c-Si, Au(Si)–Ga(Si) complex, charge -1, spin 1/2, about Cs symmetry, nucleus: Au with 3 Si at 2.36 to 2.39 Å and 1 Ga at 2.65 Å, part of the defect, 2.39 Å from the atom with the most spin
functional: PBEsol on HSE06 geometries
net spin on the atom (in its Voronoi cell): 0.152 electrons